Simulation summary

| Formula | Case | Theory | d(Hf–N) for the bond to the leaving group [Å] |
|---|---|---|---|
| second intermediate in the aqueous cleavage of the Hf-N bond of HfF3-NHHf(OH)3 (a cluster model of the oxidised surface of a nitride of Hf) by H2O2 (keeping its O-O bond) | 3 further explicit waters, etchant at 1 mol/L, a path on which the metal first binds the new group; at this point: with the bond whole and a new group other than water on the metal | B3LYP-D4/C-PCM | 2.289 |
| the intermediate in the aqueous cleavage of the Hf-N bond of HfF3-NHHf(OH)3 (a cluster model of the oxidised surface of a nitride of Hf) by H3PO4 | 3 further explicit waters, etchant at 1 mol/L, a path on which the metal first binds the new group; at this point: with the bond whole and a new group other than water on the metal | B3LYP-D4/C-PCM | 2.281 |